Computed values

formula & space group & system & theory & result \\
\hline
cubic TiNiCuAl & F-43m & (001) biaxial strain, ε = -1% & r2SCAN+rVV10 & atomic volume 12.7 A^3/atom \\
tetragonal Y$_2$PdAg & P4/mmm & (110) biaxial strain, ε = +1% & DFT (PBEsol) & density of states N(E) averaged over approximately E$_F$ ± 0.2 eV 0.778 states/eV per atom; strain-induced change in total energy 1.615 meV/atom; average in-plane normal stress (+ tensile, − compressive) 1.207 GPa \\